* orthorhombic PtNiCu₂Al₄ (Pmmm), (001) in-plane biaxial strain of +2%, no out-of-plane cell relaxation: DFT (PBE) mean density of states in a window of roughly ±0.2 eV centred on E_F 0.251 states/eV per atom, strain energy 9.372 meV per atom, average in-plane stress (tensile positive) 5.287 GPa
* TiAl3 (I4/mmm), on the lattice of HfAl3: DFT (PBEsol) mean density of states in a window of roughly ±0.2 eV centred on E_F 0.373 states/eV per atom